Relaxed structures from a DFT study of Mn on Al's site at the As core of the 30° Shockley partial in AlAs (F-43m)

They can include metastable forms and reference structures, such as a clean host or a free molecule. Learned potentials proposed many of the starting structures, and made any amorphous part.

The defect in the dipole's cell (Al287As288Mn, charge -1, net moment 5 μB), relaxed in r2SCAN:
576
Lattice="21.4726 -19.6914 0.9582 20.3661 19.6914 -0.876 0 0 16.0645" pbc="T T T"
As 12.512 9.419 -0.375
Al 14.849 10.23 -0.252
Al 28.769 10.238 -0.314
As 17.218 6.143 -0.205
As 24.186 6.131 -0.176
Al 26.499 6.946 -0.232
Al 19.542 6.952 -0.173
As 19.513 9.408 -0.186
As 26.465 9.401 -0.235
Al 21.834 10.222 -0.182
As 14.877 12.694 -0.227
Al 17.21 13.51 -0.152
Al 24.146 13.495 -0.177
Al 17.283 3.688 -0.139
Al 24.256 3.675 -0.12
As 21.832 12.677 -0.146
As 24.164 15.943 -0.101
As 17.276 15.97 -0.062
Al 15.248 0.419 0.025
Al 22.066 0.4 0.027
Al 19.611 16.806 -0.039
As 13.014 -0.457 0.099
Al 26.906 -2.861 0.223
Al 13.007 -2.919 0.267
As 29.341 -6.95 0.384
As 10.78 -3.912 0.448
As 31.691 -3.596 0.37
Al 10.744 -6.315 0.452
Al 31.67 -6.081 0.474
As 8.4 -7.015 0.593
Al 6.095 -2.906 0.688
Al 34.046 -2.819 0.828
As 6.158 -0.479 0.823
Al 3.95 0.416 0.951
As 41.277 -0.423 1.069
Al 38.981 0.41 1.133
As 34.21 -0.375 1.227
As 4.26 2.869 1.222
Al 6.631 3.667 1.335
As 6.657 6.144 1.381
Al 34.546 3.748 1.477
As 34.586 6.198 1.511
As 32.237 3.02 1.634
Al 9 6.936 1.562
Al 11.346 10.27 1.61
As 9.608 -0.61 1.675
As 11.437 2.815 1.68
As 13.708 6.142 1.711
Al 29.955 7.008 1.656
As 29.939 9.452 1.674
Al 13.75 3.679 1.785
Al 27.723 3.682 1.827
As 20.708 6.134 1.843
As 27.663 6.142 1.769
Al 23.026 6.949 1.832
Al 16.037 6.955 1.79
As 16.023 9.417 1.767
As 22.995 9.406 1.822
Al 18.351 10.23 1.82
Al 25.31 10.223 1.781
As 25.304 12.677 1.813
As 30.078 -0.429 1.918
As 18.457 2.863 1.892
As 25.42 2.858 1.893
Al 20.774 3.677 1.903
As 18.366 12.69 1.857
Al 20.69 13.512 1.873
Al 23.067 16.809 1.938
As 23.254 -0.421 2.037
Al 11.777 0.381 2.019
Al 25.56 0.402 2.003
As 20.743 15.971 1.961
As 16.303 -0.412 2.096
Al 18.605 0.409 2.052
As 18.762 -16.817 2.211
Al 21.081 -15.991 2.176
As 21.078 -3.692 2.178
Al 16.431 -2.869 2.204
Al 23.395 -2.875 2.183
As 21.147 -13.528 2.251
Al 16.529 -12.691 2.308
Al 23.474 -12.713 2.263
As 16.532 -10.235 2.33
As 23.493 -10.249 2.286
Al 18.845 -9.422 2.286
Al 25.82 -9.431 2.33
As 18.822 -6.964 2.266
As 25.811 -6.969 2.298
Al 14.176 -6.161 2.344
Al 21.138 -6.149 2.25
As 14.134 -3.702 2.298
As 28.097 -3.688 2.272
Al 30.42 -2.83 2.307
Al 32.212 0.668 2.303
Al 28.139 -6.147 2.368
Al 9.565 -2.981 2.357
As 30.497 -10.273 2.47
Al 11.894 -9.45 2.461
As 11.879 -7.004 2.489
As 32.84 -6.942 2.514
Al 7.242 -6.179 2.611
Al 35.184 -6.156 2.729
As 7.251 -3.735 2.666
As 35.241 -3.696 2.816
Mn 7.521 0.427 2.752
Al 37.596 -2.885 2.912
As 2.854 -0.421 2.979
Al 0.566 0.415 3.034
As 37.817 -0.43 3.117
Al 35.517 0.373 3.216
As 7.841 2.874 3.338
As 35.666 2.856 3.445
Al 33.433 6.995 3.539
Al 10.169 3.623 3.612
As 10.2 6.106 3.597
As 12.52 9.433 3.642
Al 31.144 3.823 3.675
As 31.103 6.256 3.661
Al 12.518 6.958 3.696
Al 28.78 10.25 3.695
As 14.94 2.86 3.832
As 28.888 2.859 3.824
As 17.211 6.134 3.813
As 24.192 6.136 3.838
Al 19.537 6.949 3.844
Al 26.503 6.959 3.781
As 19.516 9.408 3.83
As 26.473 9.415 3.779
Al 14.852 10.243 3.764
Al 21.837 10.228 3.834
As 14.872 12.707 3.792
Al 24.165 13.513 3.837
As 21.947 2.858 3.919
Al 17.27 3.675 3.882
Al 24.255 3.678 3.893
As 21.847 12.687 3.87
Al 17.206 13.515 3.867
As 24.218 15.971 3.916
As 26.688 -0.421 4.045
Al 22.092 0.403 4.034
Al 28.992 0.381 3.963
As 17.261 15.974 3.963
Al 19.593 16.806 3.98
As 19.794 -0.419 4.052
Al 15.07 0.411 4.069
As 22.23 -16.813 4.177
Al 17.603 -15.996 4.232
Al 24.569 -15.996 4.189
As 17.605 -3.695 4.207
As 24.574 -3.696 4.213
Al 19.911 -2.874 4.177
Al 26.896 -2.868 4.247
As 12.737 -0.424 4.175
As 17.671 -13.53 4.301
As 24.634 -13.529 4.272
Al 19.987 -12.708 4.265
Al 26.969 -12.709 4.338
As 20.003 -10.245 4.291
Al 15.375 -9.427 4.349
Al 22.324 -9.429 4.289
As 15.353 -6.974 4.335
As 22.306 -6.968 4.267
Al 17.66 -6.151 4.275
Al 24.631 -6.154 4.292
Al 12.946 -2.877 4.291
As 13.07 -10.254 4.437
As 26.997 -10.24 4.351
As 29.345 -6.944 4.4
As 31.706 -3.586 4.382
Al 29.332 -9.422 4.454
Al 10.684 -6.135 4.477
Al 31.675 -6.075 4.488
As 10.634 -3.648 4.476
As 8.393 -6.991 4.602
Al 6.168 -2.861 4.732
Al 34.085 -2.849 4.83
As 6.392 -0.421 4.862
Al 32.282 0.667 4.89
Al 4.097 0.405 4.974
As 41.216 -0.421 5.096
Al 38.921 0.412 5.166
As 4.276 2.874 5.229
As 34.421 -0.442 5.261
Al 6.629 3.707 5.287
As 6.659 6.17 5.403
Al 34.57 3.753 5.477
As 34.596 6.201 5.528
Al 9.006 6.945 5.567
Al 11.347 10.274 5.626
As 11.393 2.801 5.707
As 32.281 2.998 5.654
As 13.696 6.125 5.731
Al 29.95 7.017 5.685
As 29.936 9.459 5.692
Al 13.732 3.657 5.812
Al 27.714 3.686 5.816
As 27.659 6.146 5.782
Al 16.029 6.947 5.807
Al 23.027 6.947 5.846
As 16.02 9.41 5.781
As 22.993 9.403 5.838
Al 18.349 10.226 5.835
Al 25.308 10.216 5.798
As 25.296 12.668 5.834
As 18.462 2.862 5.904
As 25.412 2.859 5.906
Al 20.778 3.677 5.917
As 20.709 6.133 5.858
As 18.368 12.686 5.869
Al 20.691 13.511 5.885
Al 23.065 16.814 5.936
As 16.321 -0.42 6.045
As 30.276 -0.363 5.961
Al 18.618 0.408 6.033
Al 25.528 0.402 6.034
As 20.745 15.97 5.967
As 23.231 -0.424 6.065
As 18.747 -16.816 6.227
Al 21.069 -15.988 6.19
As 21.075 -3.694 6.2
Al 16.433 -2.875 6.202
Al 23.391 -2.878 6.202
As 21.143 -13.525 6.266
Al 16.535 -12.688 6.323
Al 23.469 -12.705 6.276
As 23.494 -10.241 6.301
Al 18.847 -9.421 6.304
Al 25.823 -9.423 6.348
As 18.821 -6.964 6.287
As 25.82 -6.959 6.315
Al 14.182 -6.169 6.343
Al 21.138 -6.151 6.269
As 14.137 -3.713 6.274
As 28.122 -3.666 6.284
Al 30.451 -2.793 6.319
Al 11.637 0.396 6.255
As 16.534 -10.233 6.351
Al 11.894 -9.452 6.442
As 11.88 -7.006 6.431
Al 28.151 -6.131 6.383
As 30.499 -10.267 6.487
As 32.838 -6.938 6.532
Al 7.238 -6.214 6.637
Al 9.53 -3.002 6.615
As 7.23 -3.774 6.718
Al 35.181 -6.153 6.756
As 35.227 -3.693 6.859
Al 37.58 -2.876 6.94
As 2.847 -0.411 6.938
Al 0.561 0.421 7.014
Al 7.323 0.429 6.967
As 9.519 -0.596 7.249
As 37.768 -0.418 7.175
Al 35.468 0.434 7.304
As 7.772 2.854 7.324
As 35.665 2.892 7.473
Al 10.154 3.604 7.64
As 10.171 6.089 7.614
Al 33.428 7.002 7.551
Al 31.122 3.759 7.665
As 31.113 6.209 7.665
Al 12.503 6.943 7.712
As 12.512 9.421 7.658
Al 28.771 10.234 7.715
As 14.965 2.861 7.844
As 28.854 2.884 7.829
As 17.218 6.143 7.828
Al 26.499 6.946 7.8
As 19.515 9.41 7.846
As 26.466 9.401 7.796
Al 14.849 10.231 7.779
As 14.877 12.694 7.805
Al 29.027 0.434 7.913
As 21.945 2.856 7.938
Al 17.283 3.687 7.894
Al 24.256 3.675 7.912
As 24.186 6.131 7.856
Al 19.542 6.953 7.86
Al 21.836 10.225 7.85
As 21.837 12.683 7.887
Al 17.21 13.511 7.88
Al 24.152 13.502 7.854
As 24.172 15.959 7.932
As 26.726 -0.412 8.032
As 17.274 15.97 7.971
Al 19.608 16.807 7.993
As 12.984 -0.459 8.139
As 19.758 -0.417 8.074
Al 15.229 0.416 8.061
Al 22.066 0.4 8.058
As 22.229 -16.809 8.186
Al 24.567 -15.986 8.188
As 17.589 -3.69 8.224
As 24.583 -3.69 8.227
Al 19.899 -2.872 8.194
Al 17.61 -15.989 8.256
As 17.673 -13.525 8.319
As 24.631 -13.522 8.284
Al 19.989 -12.706 8.283
As 20.007 -10.244 8.308
Al 22.327 -9.428 8.307
As 22.312 -6.967 8.283
Al 17.65 -6.149 8.292
Al 24.635 -6.149 8.308
Al 13.011 -2.922 8.3
Al 26.907 -2.862 8.256
Al 26.964 -12.704 8.357
As 26.994 -10.238 8.372
Al 15.365 -9.425 8.365
As 15.339 -6.968 8.353
As 29.341 -6.947 8.418
As 31.691 -3.595 8.403
As 13.051 -10.234 8.45
Al 29.33 -9.424 8.472
Al 10.744 -6.306 8.486
Al 31.67 -6.079 8.508
As 10.775 -3.895 8.484
As 8.403 -7.018 8.62
Al 6.106 -2.898 8.74
Al 34.046 -2.818 8.86
As 6.144 -0.43 8.913
Al 3.906 0.44 9.002
As 41.268 -0.422 9.107
Al 38.973 0.411 9.168
As 34.209 -0.374 9.258
As 4.235 2.886 9.25
Al 6.599 3.683 9.321
As 6.652 6.149 9.419
Al 34.546 3.748 9.508
As 34.587 6.197 9.541
Al 8.999 6.934 9.591
Al 11.345 10.267 9.643
As 11.438 2.819 9.701
As 32.237 3.02 9.666
As 13.705 6.139 9.742
Al 29.957 7.004 9.687
As 29.941 9.448 9.704
As 9.592 -0.615 9.782
Al 13.759 3.678 9.817
As 27.664 6.141 9.801
Al 16.036 6.954 9.823
As 16.022 9.415 9.8
Al 25.309 10.219 9.813
As 25.3 12.674 9.845
As 18.458 2.862 9.923
As 25.42 2.858 9.925
Al 20.775 3.677 9.935
Al 27.724 3.681 9.859
As 20.708 6.133 9.875
Al 23.025 6.948 9.864
As 22.994 9.405 9.854
Al 18.35 10.23 9.853
As 18.365 12.689 9.89
Al 20.69 13.511 9.906
As 30.078 -0.429 9.951
Al 25.56 0.402 10.034
As 20.741 15.97 9.993
Al 23.062 16.805 9.97
As 16.305 -0.415 10.122
As 23.255 -0.422 10.067
Al 11.782 0.401 10.073
Al 18.606 0.408 10.08
As 18.759 -16.816 10.244
Al 21.077 -15.988 10.208
As 21.079 -3.693 10.209
Al 16.436 -2.872 10.234
Al 23.395 -2.876 10.214
As 21.144 -13.526 10.284
Al 16.529 -12.691 10.339
Al 23.469 -12.709 10.296
As 23.491 -10.246 10.32
Al 18.846 -9.423 10.317
As 18.823 -6.965 10.297
As 25.81 -6.966 10.334
Al 21.139 -6.15 10.282
As 14.14 -3.709 10.326
As 28.096 -3.688 10.305
Al 30.42 -2.83 10.34
Al 32.211 0.668 10.334
As 16.532 -10.236 10.361
Al 25.817 -9.427 10.368
Al 14.182 -6.167 10.374
Al 28.139 -6.146 10.402
Al 9.564 -3.018 10.414
As 30.495 -10.276 10.505
Al 11.896 -9.455 10.489
As 11.883 -7.009 10.515
As 32.839 -6.945 10.547
Al 7.244 -6.208 10.641
As 7.255 -3.76 10.696
Al 35.183 -6.158 10.761
As 35.238 -3.697 10.849
Al 7.498 0.412 10.783
Al 37.592 -2.886 10.944
As 2.836 -0.423 11.019
Al 0.548 0.418 11.073
As 37.81 -0.431 11.151
Al 35.512 0.373 11.249
As 7.819 2.823 11.318
As 35.664 2.856 11.478
Al 10.188 3.588 11.648
As 10.181 6.075 11.629
Al 33.434 6.993 11.57
Al 31.144 3.823 11.707
As 31.103 6.255 11.693
Al 12.508 6.939 11.729
As 12.512 9.417 11.675
Al 28.782 10.24 11.727
As 17.211 6.134 11.845
Al 26.503 6.957 11.812
As 26.472 9.412 11.81
Al 14.846 10.234 11.797
As 14.867 12.7 11.824
As 14.944 2.857 11.864
As 28.887 2.859 11.856
Al 17.274 3.675 11.914
Al 24.256 3.677 11.925
As 24.192 6.134 11.869
Al 19.537 6.949 11.877
As 19.516 9.408 11.862
Al 21.838 10.227 11.867
As 21.848 12.688 11.902
Al 17.202 13.511 11.9
Al 24.167 13.51 11.871
As 24.22 15.973 11.947
Al 28.991 0.381 11.996
As 21.948 2.858 11.951
As 17.256 15.971 11.995
Al 19.588 16.804 12.013
As 19.797 -0.42 12.08
As 26.686 -0.421 12.078
Al 15.086 0.408 12.099
Al 22.094 0.403 12.064
As 22.223 -16.811 12.211
Al 24.559 -15.989 12.227
As 17.607 -3.697 12.239
As 24.573 -3.695 12.246
Al 19.913 -2.875 12.209
As 12.756 -0.432 12.202
Al 17.601 -15.995 12.266
As 17.669 -13.529 12.334
As 24.628 -13.526 12.308
Al 19.985 -12.707 12.299
As 20.001 -10.244 12.325
Al 22.322 -9.429 12.324
As 22.305 -6.968 12.3
Al 17.662 -6.153 12.306
Al 24.629 -6.152 12.327
Al 12.958 -2.887 12.321
Al 26.895 -2.868 12.28
Al 26.964 -12.713 12.377
As 26.995 -10.244 12.387
Al 15.376 -9.43 12.381
As 15.355 -6.976 12.367
As 29.344 -6.947 12.433
As 31.705 -3.588 12.415
As 13.071 -10.258 12.467
Al 29.331 -9.426 12.489
Al 10.693 -6.157 12.508
Al 31.674 -6.078 12.521
As 10.651 -3.673 12.51
As 8.399 -7.004 12.632
Al 6.18 -2.9 12.753
As 6.439 -0.437 12.85
Al 34.083 -2.85 12.863
Al 32.28 0.667 12.924
Al 4.099 0.403 12.99
As 41.203 -0.424 13.13
Al 38.912 0.413 13.2
As 34.418 -0.443 13.294
As 4.272 2.864 13.26
Al 6.625 3.662 13.338
As 6.665 6.134 13.424
Al 34.569 3.753 13.51
As 34.594 6.202 13.562
Al 9.005 6.93 13.606
As 11.398 2.788 13.743
As 32.28 2.998 13.687
Al 29.95 7.016 13.718
As 29.936 9.458 13.727
Al 11.345 10.267 13.659
Al 13.737 3.654 13.844
Al 27.714 3.686 13.849
As 13.694 6.121 13.764
As 27.658 6.146 13.814
Al 16.028 6.945 13.839
As 16.018 9.408 13.813
Al 25.307 10.213 13.83
As 18.464 2.862 13.937
As 25.411 2.859 13.938
Al 20.779 3.677 13.95
As 20.71 6.133 13.89
Al 23.027 6.946 13.878
As 22.992 9.401 13.87
Al 18.348 10.225 13.867
As 18.366 12.685 13.901
As 25.295 12.664 13.867
Al 20.69 13.509 13.917
As 30.274 -0.363 13.993
As 20.744 15.968 13.997
Al 23.066 16.81 13.972
As 16.334 -0.421 14.074
As 23.229 -0.424 14.097
Al 18.627 0.408 14.063
Al 25.527 0.402 14.066
Al 21.068 -15.987 14.229
As 21.074 -3.693 14.234
Al 16.437 -2.877 14.234
Al 23.39 -2.876 14.235
As 18.746 -16.816 14.261
As 21.14 -13.525 14.3
Al 23.466 -12.705 14.315
As 23.493 -10.242 14.335
Al 18.846 -9.421 14.338
As 18.82 -6.963 14.321
As 25.819 -6.96 14.347
Al 21.136 -6.15 14.303
As 14.142 -3.716 14.308
As 28.121 -3.667 14.317
Al 11.663 0.38 14.28
Al 16.534 -12.687 14.357
As 16.533 -10.232 14.385
Al 25.821 -9.424 14.382
Al 14.184 -6.172 14.375
Al 28.149 -6.132 14.416
Al 30.45 -2.794 14.352
As 30.496 -10.28 14.519
Al 11.896 -9.461 14.474
As 11.886 -7.018 14.463
As 32.836 -6.944 14.564
Al 9.544 -3.025 14.64
Al 7.241 -6.226 14.665
As 7.239 -3.791 14.742
Al 35.179 -6.157 14.788
As 35.226 -3.695 14.891
Al 37.579 -2.878 14.972
As 2.854 -0.417 14.956
Al 0.567 0.419 15.036
Al 7.369 0.407 15.005
As 9.563 -0.625 15.232
As 37.765 -0.42 15.21
Al 35.466 0.434 15.338
As 7.783 2.838 15.368
As 35.665 2.892 15.506
As 10.173 6.081 15.649
Al 33.427 7.003 15.586
Al 10.163 3.594 15.685
Al 31.121 3.76 15.698
As 31.112 6.21 15.699
Al 12.503 6.941 15.747
Al 29.026 0.434 15.946
As 14.967 2.863 15.879
As 28.853 2.884 15.862
As 21.945 2.856 15.971
As 19.758 -0.415 16.109
As 26.725 -0.412 16.064
As 22.235 -16.812 16.218
Al 24.577 -15.998 16.24
Al 19.897 -2.871 16.227
Al 17.609 -15.989 16.29
As 24.634 -13.532 16.314
Al 19.988 -12.706 16.318
As 20.006 -10.244 16.341
Al 22.326 -9.427 16.341
As 22.311 -6.967 16.315
Al 17.649 -6.147 16.326
Al 24.634 -6.149 16.34
As 17.587 -3.689 16.26
As 24.582 -3.69 16.259
As 17.672 -13.525 16.353
Al 26.971 -12.721 16.386
As 26.996 -10.25 16.397
Al 15.363 -9.423 16.4
As 15.337 -6.966 16.389
As 13.049 -10.233 16.487
Al 29.33 -9.428 16.502
